r2SCAN run on Au1 Ba3 Rh1 (P21/m), 197Au Mössbauer spectrum finished: Au quadrupole splitting = 0.71 mm/s, EFG tensor eigenvalue V_zz for Au = 5.86 ×10²¹ V/m², EFG asymmetry (Au) = 0.98
r2SCAN run on Sr2Pt2Ge (C2/c) finished: EFG asymmetry (Ge) = 0.43
r²SCAN+rVV10 run on C2H6N4O4PRb (Fdd2) finished: one-dimensional r.m.s. amplitude of vibration of rubidium atoms at 0 K = 0.053 Å, one-dimensional r.m.s. amplitude of vibration of carbon atoms at 0 K = 0.058 Å, one-dimensional r.m.s. amplitude of vibration of phosphorus atoms at 0 K = 0.047 Å, one-dimensional r.m.s. amplitude of vibration of oxygen atoms at 0 K = 0.068 Å, one-dimensional r.m.s. amplitude of vibration of nitrogen atoms at 0 K = 0.069 Å, one-dimensional r.m.s. amplitude of vibration of hydrogen atoms at 0 K = 0.133 Å
HSE06+SOC run on N2 Se1 Zr2 (P63/mmc), holes finished: peak τ-scaled power factor σS²/τ at 600 K under the constraint abs(S) ≥ 100 μV K⁻¹ = 15 ×10¹⁰ W/(m K² s)
r²SCAN+rVV10 and r²SCAN run on S3 Sb2 (C2/m) finished: hole polaron effective mass = 1.8 m0
r2SCAN run on O3 Sr1 Zr1 (P4/mbm) finished: hole polaron effective mass = 6.5 m0
r²SCAN+SOC run on As2 K2 Li1 V1 (Ibam) finished: μ_orb of As (spins ∥ c) = 0.004 μ_B, orbital moment μ_L of As for spins parallel to the a axis = 0.004 μ_B
r²SCAN+SOC run on O4 Sn3 (P42/mbc) finished: intrinsic electron or hole concentration at 900 K = 1.1e+15 per cm³
r²SCAN with HSE06 band edges run on In2 O3 (Pbcn), N dopant on an O site (N_{O}), 8d site (0.15, 0.39, 0.4) finished: unpaired electron count at charge 0 = 1, unpaired electron count at charge -1 = 0.00
HSE06+SOC run on Ba5 O1 Sb2 Se1 (P4/mmm), electrons finished: Seebeck coefficient (1e+18 cm⁻³ doping, 300 K) = -346 μV K⁻¹, Seebeck coefficient (1e+19 cm⁻³ doping, 300 K) = -163 μV K⁻¹, Seebeck coefficient (1e+20 cm⁻³ doping, 300 K) = -46 μV K⁻¹
HSE06+SOC run on Bi4 Ge1 S1 Te6 (P-3m1) finished: undoped conductivity σ along lattice vector c divided by scattering time τ at 300 K = 0.017 ×10¹⁸ per Ω m s, undoped conductivity σ along lattice vector c divided by scattering time τ at 600 K = 0.12 ×10¹⁸ per Ω m s, undoped conductivity σ along lattice vector c divided by scattering time τ at 900 K = 0.37 ×10¹⁸ per Ω m s
r2SCAN run on NiRh6Ir2 (P-1), 193Ir Mössbauer spectrum finished: Ir quadrupole splitting = -0.44 mm/s, EFG tensor eigenvalue V_zz for Ir = -2.76 ×10²¹ V/m², EFG asymmetry (Ir) = 0.45
r²SCAN with HSE06 band edges run on Al1 H6 K2 Li1 (R-3m), Al interstitial (Al_{i}), atomic chemical potentials pinned by the products of host decomposition finished: formation energy with the Fermi level at midgap = 2.70 eV
HSE06+SOC run on F3 In1 (R-3c), holes finished: peak τ-scaled power factor σS²/τ at 600 K = 38 ×10¹⁰ W/(m K² s), peak τ-scaled power factor σS²/τ at 900 K = 35 ×10¹⁰ W/(m K² s)
r2SCAN run on Ni1 P1 Y2 (Amm2) finished: stiffness coefficient c44 = 54.9 GPa, stiffness coefficient c55 = 64.7 GPa, stiffness coefficient c66 = 71.2 GPa
r2SCAN run on In1 Sr6 Zn1 (I4/mmm) finished: Sr-4d N(E_F) per eV per Sr atom = 0.45, Zn-3d N(E_F) per eV per Zn atom = 0.003, In-5s N(E_F) per eV per In atom = 0.058, In-5p N(E_F) per eV per In atom = 0.31